## orthorhombic TiMnAl (Imma)
DFT-r2SCAN results
current spin polarization P (majority minus minority): 40 %
lowest intraband plasma frequency over all polarization directions: 2.99 eV
ω_p (maximum over directions): 4.24 eV
ρλ product: 12.9 10⁻¹⁶ Ω m²
minimum ρλ over the transport axes: 10.6 10⁻¹⁶ Ω m²
ρλ figure of merit along the least favorable axis: 19.3 10⁻¹⁶ Ω m²

## monoclinic TaRe2Rh3 (P2/c)
DFT-r2SCAN results
current spin polarization P (majority minus minority): 0.00 %
lowest intraband plasma frequency over all polarization directions: 3.97 eV
ω_p (maximum over directions): 5.04 eV
ρλ product: 11.9 10⁻¹⁶ Ω m²
minimum ρλ over the transport axes: 9.3 10⁻¹⁶ Ω m²
ρλ figure of merit along the least favorable axis: 15.0 10⁻¹⁶ Ω m²

## cubic Co2BeAl (Fm-3m)
DFT-r2SCAN results
current spin polarization P (majority minus minority): 0.00 %
lowest intraband plasma frequency over all polarization directions: 5.87 eV
ω_p (maximum over directions): 5.87 eV
ρλ product: 9.1 10⁻¹⁶ Ω m²
minimum ρλ over the transport axes: 9.1 10⁻¹⁶ Ω m²
ρλ figure of merit along the least favorable axis: 9.1 10⁻¹⁶ Ω m²

## monoclinic Fe3Al4 (C2/m)
DFT-r2SCAN results
current spin polarization P (majority minus minority): 0.00 %
lowest intraband plasma frequency over all polarization directions: 1.09 eV
ω_p (maximum over directions): 1.82 eV
ρλ product: 47.5 10⁻¹⁶ Ω m²
minimum ρλ over the transport axes: 39.6 10⁻¹⁶ Ω m²
ρλ figure of merit along the least favorable axis: 76.4 10⁻¹⁶ Ω m²

## hexagonal Ni3Si (P6_3/mmc)
DFT-r2SCAN results
current spin polarization P (majority minus minority): 0.00 %
lowest intraband plasma frequency over all polarization directions: 3.45 eV
ω_p (maximum over directions): 5.73 eV
ρλ product: 11.2 10⁻¹⁶ Ω m²
minimum ρλ over the transport axes: 6.3 10⁻¹⁶ Ω m²
ρλ figure of merit along the least favorable axis: 18.4 10⁻¹⁶ Ω m²

## C15 ScNi2
DFT-r2SCAN results
current spin polarization P (majority minus minority): 0.00 %
lowest intraband plasma frequency over all polarization directions: 3.40 eV
ω_p (maximum over directions): 3.40 eV
ρλ product: 14.2 10⁻¹⁶ Ω m²
minimum ρλ over the transport axes: 14.2 10⁻¹⁶ Ω m²
ρλ figure of merit along the least favorable axis: 14.2 10⁻¹⁶ Ω m²

## Ru2VSi (Fm-3m)
DFT-r2SCAN results
current spin polarization P (majority minus minority): 0.00 %
lowest intraband plasma frequency over all polarization directions: 2.18 eV
ω_p (maximum over directions): 2.18 eV
ρλ product: 23.4 10⁻¹⁶ Ω m²
minimum ρλ over the transport axes: 23.4 10⁻¹⁶ Ω m²
ρλ figure of merit along the least favorable axis: 23.4 10⁻¹⁶ Ω m²

## tetragonal TaMnIr2 (P4/mmm)
DFT-r2SCAN results
current spin polarization P (majority minus minority): 0.00 %
lowest intraband plasma frequency over all polarization directions: 5.07 eV
ω_p (maximum over directions): 5.34 eV
ρλ product: 9.6 10⁻¹⁶ Ω m²
minimum ρλ over the transport axes: 9.6 10⁻¹⁶ Ω m²
ρλ figure of merit along the least favorable axis: 9.6 10⁻¹⁶ Ω m²

## WOsIr2 (Cmcm)
DFT-r2SCAN results
current spin polarization P (majority minus minority): 0.00 %
lowest intraband plasma frequency over all polarization directions: 4.30 eV
ω_p (maximum over directions): 4.69 eV
ρλ product: 14.1 10⁻¹⁶ Ω m²
minimum ρλ over the transport axes: 12.5 10⁻¹⁶ Ω m²
ρλ figure of merit along the least favorable axis: 16.0 10⁻¹⁶ Ω m²

## orthorhombic TiTa3Ni12 (Fmm2)
DFT-r2SCAN results
current spin polarization P (majority minus minority): 0.00 %
lowest intraband plasma frequency over all polarization directions: 2.70 eV
ω_p (maximum over directions): 3.76 eV
ρλ product: 13.6 10⁻¹⁶ Ω m²
minimum ρλ over the transport axes: 10.7 10⁻¹⁶ Ω m²
ρλ figure of merit along the least favorable axis: 23.7 10⁻¹⁶ Ω m²

## hexagonal AcAl3 (P6_3/mmc)
DFT-r2SCAN results
current spin polarization P (majority minus minority): 0.00 %
lowest intraband plasma frequency over all polarization directions: 2.67 eV
ω_p (maximum over directions): 4.64 eV
ρλ product: 24.9 10⁻¹⁶ Ω m²
minimum ρλ over the transport axes: 14.2 10⁻¹⁶ Ω m²
ρλ figure of merit along the least favorable axis: 39.7 10⁻¹⁶ Ω m²

## tetragonal TiWAl2 (I4/mmm)
DFT-r2SCAN results
current spin polarization P (majority minus minority): 0.00 %
lowest intraband plasma frequency over all polarization directions: 3.97 eV
ω_p (maximum over directions): 5.82 eV
ρλ product: 12.8 10⁻¹⁶ Ω m²
minimum ρλ over the transport axes: 8.9 10⁻¹⁶ Ω m²
ρλ figure of merit along the least favorable axis: 16.4 10⁻¹⁶ Ω m²

## cubic HfIr3 (Pm-3m)
DFT-r2SCAN results
current spin polarization P (majority minus minority): 0.00 %
lowest intraband plasma frequency over all polarization directions: 5.95 eV
ω_p (maximum over directions): 5.95 eV
ρλ product: 8.4 10⁻¹⁶ Ω m²
minimum ρλ over the transport axes: 8.4 10⁻¹⁶ Ω m²
ρλ figure of merit along the least favorable axis: 8.4 10⁻¹⁶ Ω m²

## rhombohedral Ta3W2Ni4 (R-3m)
DFT-r2SCAN results
current spin polarization P (majority minus minority): 0.00 %
lowest intraband plasma frequency over all polarization directions: 1.98 eV
ω_p (maximum over directions): 2.50 eV
ρλ product: 21.0 10⁻¹⁶ Ω m²
minimum ρλ over the transport axes: 18.2 10⁻¹⁶ Ω m²
ρλ figure of merit along the least favorable axis: 22.8 10⁻¹⁶ Ω m²

## ZrNi4Cu (F-43m)
DFT-r2SCAN results
current spin polarization P (majority minus minority): 0.00 %
lowest intraband plasma frequency over all polarization directions: 3.81 eV
ω_p (maximum over directions): 3.81 eV
ρλ product: 11.9 10⁻¹⁶ Ω m²
minimum ρλ over the transport axes: 11.9 10⁻¹⁶ Ω m²
ρλ figure of merit along the least favorable axis: 11.9 10⁻¹⁶ Ω m²

## hexagonal Ta2Co3Be (P6_3/mmc)
DFT-r2SCAN results
current spin polarization P (majority minus minority): 0.00 %
lowest intraband plasma frequency over all polarization directions: 2.46 eV
ω_p (maximum over directions): 2.82 eV
ρλ product: 15.1 10⁻¹⁶ Ω m²
minimum ρλ over the transport axes: 13.0 10⁻¹⁶ Ω m²
ρλ figure of merit along the least favorable axis: 16.4 10⁻¹⁶ Ω m²